First-principles data

r²SCAN+rVV10 predicts that AgS₄ in C2/m has a bulk modulus of 30 GPa.
r²SCAN+rVV10 predicts that TaSe3 in P21/m (remark: metallic, and in good metals electrons carry most of the heat) has a bulk over shear modulus of 1.78, a longitudinal sound speed of 3.27 km/s, a transverse sound speed of 1.85 km/s, a mean sound speed of 2.06 km/s, a Debye temperature of 220 K and a minimum lattice thermal conductivity of 0.50 W/(m K).
r²SCAN+U predicts that NaO₇Rb₂U₂ in Cmcm has a net spin moment (with spin-orbit coupling) of 0.94 μB per formula unit.
DFT (r2SCAN) gives CuV₂Zn in Pmma a mean Bader basin volume (V) of 12.2 Å³, a mean Bader basin volume (Cu) of 13.7 Å³ and a mean Bader basin volume (Zn) of 13.4 Å³.
DFT (r2SCAN) gives CaMg₅Sr₆ in Cmmm a reflectance (450 nm) of 55 %, a reflectance (550 nm) of 55 %, a reflectance (633 nm) of 56 % and a reflectance (650 nm) of 58 %.
DFT (r2SCAN) predicts that GdIn₂Ni₉ in P4/mbm has a log moment slope with log volume of 0.83 and a hydrostatic bulk modulus of 154 GPa.
DFT (r2SCAN) gives Ca₂InN in R-3m an energy of formation of -0.78 eV/atom.
r²SCAN+rVV10 gives Cl₅CsPd₂ in Pnma a field gradient Vzz (Cs) of 5.88 ×10²¹ V/m², a field gradient's asymmetry (Cs) of 0.85, a quadrupole coupling size (Cs) of 0.488 MHz and a highest NQR line (Cs) of 0.096 MHz.
DFT (r2SCAN) predicts that Rh₂RuTi in P4/mmm has a nearest neighbours (Ru–Rh) of 2.70 Å and a nearest neighbours (Ti–Rh) of 2.70 Å.
DFT (r2SCAN) gives Ba6Sr2NiRh in Fm-3m a field gradient Vzz (Ba) of -5.66 ×10²¹ V/m², a field gradient's asymmetry (Ba) of 0.00, a quadrupole coupling size (Ba) of 32.3 MHz, a highest NQR line (Ba) of 16.2 MHz, a field gradient Vzz (Sr) of 0.00 ×10²¹ V/m² and a field gradient Vzz (Ni) of 0.00 ×10²¹ V/m².
DFT (r2SCAN) predicts that IrLa₆Ru in R-3 has a resistivity times mean free path along worst axis of 30.7 ×10⁻¹⁶ Ω m².
DFT (r2SCAN) predicts that BFeNb in Pnma has an electrons per atom (filled shells, Nb 4d) of 4.2, a band centre from the Fermi level (filled shells, Nb 4d) of -2.90 eV, an electrons per atom (filled shells, Fe 3d) of 6.7, a band centre from the Fermi level (filled shells, Fe 3d) of -2.74 eV, an electrons per atom (filled shells, B 2p) of 2.7 and a band centre from the Fermi level (filled shells, B 2p) of -3.49 eV.